Simulation summary

copper (Fm-3m), substitutional Ti-Cl pair (both on Cu sites), 2.35 Å pair in a 108-site cell, parent sites 2.53 Å apart, 4 host atoms common to both first shells / r2SCAN (remark: this method missed its lab check on indium's pairs in Cu and Ag) / binding energy E_b (positive values indicate an attractive interaction) 0.242 eV